Calculated properties

Within rVV10, monoclinic Hf₃TaS₆TeSe (space group Cm, no. 8) is found to have a density of states N(E) averaged over approximately E_F ± 0.4 eV of 0.363 states/eV per atom, a max. Γ phonon freq. (computed cell) of 313.5 cm-1 and an energy of mixing ΔE_mix (reference states: Hf₃TaS₆Se₂ and Hf₃TaS₆Te₂, both in space group C2/m) of 2.365 meV per atom.
Within hybrid DFT (HSE06), orthorhombic Ti₃P₄ (space group Pnma, no. 62) is found to have a density of states N(E) averaged over approximately E_F ± 0.4 eV of 0.287 states/eV per atom.
Within DFT (r2SCAN), SiGe3C4 (space group Pm) is found to have a density of states N(E) averaged over approximately E_F ± 0.4 eV of 0.246 states/eV per atom and a max. Γ phonon freq. (computed cell) of 1331 cm-1.
IrRhPt4Al4 (space group C2/m) was studied in DFT (r2SCAN), where its density of states N(E) averaged over approximately E_F ± 0.4 eV equals 0.225 states/eV per atom, its max. Γ phonon freq. (computed cell) equals 403.8 cm-1 and its energy of mixing ΔE_mix (reference states: RhPt₂Al₂ and IrPt₂Al₂, both in space group P3̄m1) equals 0.321 meV per atom.
trigonal Mo₃SnS₇Te (space group P3m1, no. 156) was studied in OFR2, where its density of states N(E) averaged over approximately E_F ± 0.4 eV equals 0.088 states/eV per atom.
La3TlIn (space group Imm2) was studied in hybrid DFT (HSE06), where its density of states N(E) averaged over approximately E_F ± 0.4 eV equals 0.747 states/eV per atom, its max. Γ phonon freq. (computed cell) equals 128.8 cm-1 and its energy of mixing ΔE_mix (reference states: La₃In₂ and La₃Tl₂, both in space group Immm) equals 1.367 meV per atom.
Within r2SCAN+SOC, In5AlN3P3 (space group P3m1) (+5.4% shear strain between [0001] and [1-100]) is found to have a density of states N(E) averaged over approximately E_F ± 0.4 eV of 0.053 states/eV per atom, an E(ε) − E(0) of 5.729 meV per atom and a shear stress σ_s of 1.744 GPa.
Within DFT (PBEsol), orthorhombic Au (space group Cmcm, no. 63) is found to have a density of states N(E) averaged over approximately E_F ± 0.4 eV of 0.283 states/eV per atom and a max. Γ phonon freq. (computed cell) of 149.6 cm-1.
monoclinic Na₃EuBi₂S₆ (space group C2/m, no. 12) was studied in DFT (PBEsol), where its density of states N(E) averaged over approximately E_F ± 0.4 eV equals 0.773 states/eV per atom, its spin polarization near E_F equals 76.75 %, its modulus of rigidity (Hill average) equals 24.09 GPa, its Hill Young's modulus E_H equals 60.84 GPa, its largest local magnetic moment (spin contribution) equals 6.384 Bohr magnetons and its energy of mixing ΔE_mix (reference states: NaEuS₂ and NaBiS₂, both in space group R3̄m) equals 6.319 meV per atom.
monoclinic Sn₂Pt₂S₂Te₅Se (space group Cm, no. 8) was studied in DFT (r2SCAN) (remark: doubtful: it relaxed to a cell whose proportions differ from the given one's by over 8%), where its density of states N(E) averaged over approximately E_F ± 0.4 eV equals 0.214 states/eV per atom, its modulus of rigidity (Hill average) equals 16.39 GPa, its Hill Young's modulus E_H equals 40.76 GPa, its ν_VRH equals 0.243, its isotropic aggregate V_P equals 2.612 km s⁻¹ and its isotropic aggregate V_S equals 1.521 km s⁻¹.
Within DFT-LDA, rhombohedral MgHfP₂ (space group R3̄m, no. 166) is found to have a density of states N(E) averaged over approximately E_F ± 0.4 eV of 0.188 states/eV per atom.
Within DFT (PBEsol), tetragonal BaScSb (space group P4/nmm, no. 129) (remark: doubtful: the average over energy may be far from the value at the Fermi level itself, and can even change the other way) is found to have a density of states N(E) averaged over approximately E_F ± 0.4 eV of 1.353 states/eV per atom.
cubic LaSc₃S₄ (space group Pm3̄m, no. 221) was studied in hybrid DFT (HSE06), where its density of states N(E) averaged over approximately E_F ± 0.4 eV equals 0.479 states/eV per atom, its modulus of rigidity (Hill average) equals 43.44 GPa, its Hill Young's modulus E_H equals 113.6 GPa, its max. Γ phonon freq. (computed cell) equals 387.1 cm-1, its energy of mixing ΔE_mix (reference states: ScS and LaS, both in space group Fm3̄m) equals 166.2 meV per atom and its ν_VRH equals 0.307.
Within hybrid DFT (HSE06), rhombohedral In₂B₅Sb₇ (space group R3m, no. 160) is found to have a density of states N(E) averaged over approximately E_F ± 0.4 eV of 0.167 states/eV per atom.
Within DFT (r2SCAN), orthorhombic SrAgCuSi₂ (space group F222, no. 22) is found to have a density of states N(E) averaged over approximately E_F ± 0.4 eV of 0.308 states/eV per atom and a max. Γ phonon freq. (computed cell) of 378.1 cm-1.
Within DFT (r2SCAN), tetragonal BaIrCoB₂ (space group I4̄m2, no. 119) is found to have a density of states N(E) averaged over approximately E_F ± 0.4 eV of 0.337 states/eV per atom and a max. Γ phonon freq. (computed cell) of 786.9 cm-1.
orthorhombic Sc₃Hf₂AlRh₆ (space group Immm, no. 71) ((010) in-plane biaxial strain of -3.6%) was studied in DFT-LDA, where its density of states N(E) averaged over approximately E_F ± 0.4 eV equals 0.520 states/eV per atom.
tetragonal Al₂PN (space group P4̄m2, no. 115) was studied in DFT (PBEsol), where its density of states N(E) averaged over approximately E_F ± 0.4 eV equals 0.148 states/eV per atom and its energy of mixing ΔE_mix (reference states: AlP and AlN, both in space group F4̄3m) equals 275.3 meV per atom.
tetragonal La₈AgAuAl₂ (space group I4/mmm, no. 139) was studied in optB88-vdW, where its density of states N(E) averaged over approximately E_F ± 0.4 eV equals 1.106 states/eV per atom.
Within r2SCAN+SOC, trigonal Ta₂Mo₄C₃N₃ (space group P3m1, no. 156) is found to have a density of states N(E) averaged over approximately E_F ± 0.4 eV of 0.367 states/eV per atom.
Within MS-B86bl, monoclinic ZrNbSe₄ (space group P2/m, no. 10) is found to have a density of states N(E) averaged over approximately E_F ± 0.4 eV of 0.443 states/eV per atom.
trigonal WTiSe₃Te (space group P3m1, no. 156) was studied in rVV10, where its density of states N(E) averaged over approximately E_F ± 0.4 eV equals 0.437 states/eV per atom.
Within DFT (PBEsol), trigonal Ti₅TaN₆ (space group P3̄m1, no. 164) is found to have a density of states N(E) averaged over approximately E_F ± 0.4 eV of 0.421 states/eV per atom.
Within N12-SX, monoclinic Sc₄PAsBiSb (space group P2/m, no. 10) is found to have a density of states N(E) averaged over approximately E_F ± 0.4 eV of 0.176 states/eV per atom.